Crystal, System, Method, Remark, Shortest In-Cu distance from the solute [Å], Shortest In-Ta distance from the solute [Å], Bader charge of the In solute [e], Voronoi volume of the In solute [Å³]
In at the Cu(111)/bcc Ta(110) coincidence interface, "most stable solute site, one solute atom every 0.78 nm², 14:10 match of surface cells, rotated 10.2°, Ta strained 3.1% and -2.7% in-plane", r2SCAN, "an idealized interface, with no sites tried inside the Ta", 2.58, 2.80, 0.11, 14.5